Task: estimate the r2SCAN-D4//ωB97X-D3(BJ) result for the gas-phase dissociative electron attachment e⁻ + In(OAc)2 → In(OAc) + OAc⁻ (remark: not checked against measurements).
Answer: thermochemical threshold Eth(0 K) -0.83 eV

Task: estimate the r2SCAN-D4//ωB97X-D3(BJ) result for the gas-phase dissociative ionization e⁻ + POI → PO⁺ + I + 2 e⁻ (remark: not checked against measurements).
Answer: thermochemical threshold Eth(0 K) 11.09 eV

Task: estimate the ωB97M-V//ωB97X-D3(BJ) result for the electron-attachment-induced cleavage of vapor-phase SnCl3Br into neutral SnCl2Br and the atomic chlorine anion (remark: not checked against measurements).
Answer: thermochemical threshold Eth(0 K) -0.05 eV

Q: What does B2GP-PLYP-D3(BJ)//ωB97X-D3(BJ) give for the gas-phase dissociative electron attachment e⁻ + SnMe3(NH2) → SnMe3 + NH2⁻ (remark: not checked against measurements)?
A: The thermochemical threshold Eth(0 K) is 2.63 eV.

Q: What does B2GP-PLYP-D3(BJ)//ωB97X-D3(BJ) give for the gas-phase dissociative ionization e⁻ + SiH2(OH)2 → SiH(OH)2 + H⁺ + 2 e⁻ (remark: not checked against measurements)?
A: The thermochemical threshold Eth(0 K) is 17.52 eV.

Task: estimate the B2GP-PLYP-D3(BJ)//ωB97X-D3(BJ) result for the gas-phase dissociative ionization e⁻ + Mo(NMe2) → Mo + NMe2⁺ + 2 e⁻ (remark: not checked against measurements; a ground state's spin is unsure; the ion is taken intact, though it has a lower isomer).
Answer: thermochemical threshold Eth(0 K) 11.14 eV

Q: What does PBE0-D3(BJ)//ωB97X-D3(BJ) give for the gas-phase dissociative electron attachment e⁻ + NbF4(NHMe) → NbF4 + NHMe⁻ (remark: not checked against measurements)?
A: The thermochemical threshold Eth(0 K) is 2.93 eV.

Task: estimate the PBE0-D3(BJ)//ωB97X-D3(BJ) result for the gas-phase electron-impact dissociative ionization IrHCl2 + e⁻ → H⁺ + IrCl2 + 2e⁻ (remark: not checked against measurements).
Answer: thermochemical threshold Eth(0 K) 16.33 eV

Q: What does B2GP-PLYP-D3(BJ)//ωB97X-D3(BJ) give for the gas-phase negative-ion formation process SiBr + e⁻ → Br⁻ + Si (remark: not checked against measurements)?
A: The thermochemical threshold Eth(0 K) is 0.47 eV.

Q: What does B2GP-PLYP-D3(BJ)//ωB97X-D3(BJ) give for the gas-phase ion-pair formation e⁻ + InH(OiPr) → InH⁻ + OiPr⁺ (rearranged) + e⁻ (remark: not checked against measurements)?
A: The thermochemical threshold Eth(0 K) is 7.30 eV.

Task: estimate the ωB97M-V//ωB97X-D3(BJ) result for the gas-phase dissociative electron attachment e⁻ + Fe(CO)3(OH2) → Fe(CO)2(OH2)⁻ (as loosely held pieces) + CO (remark: not checked against measurements; a ground state's spin is unsure; spin-contaminated).
Answer: thermochemical threshold Eth(0 K) 0.64 eV

Q: What does CCSD(T)//ωB97X-D3(BJ) give for the gas-phase dissociative electron attachment e⁻ + Mg(NEtMe)(OH) → Mg(OH)⁻ + NEtMe (remark: not checked against measurements)?
A: The thermochemical threshold Eth(0 K) is 1.86 eV.